{"compound": "CoAl2", "space_group": "Fm-3m", "method": "GGA-PBEsol", "density of states within about 0.2 eV of the Fermi energy [states/eV per atom]": 0.624, "average v_F [10⁵ m/s]": 5.679, "isotropic shear modulus μ (Hill approximation) [GPa]": 52.80, "polycrystalline Young's modulus (Hill) [GPa]": 138.9, "C11 [GPa]": 203.6, "C12 [GPa]": 85.79}
{"compound": "CsSnF2Br", "space_group": "Cm", "method": "DD-PBE0", "calculated band gap E_g [eV]": 5.1}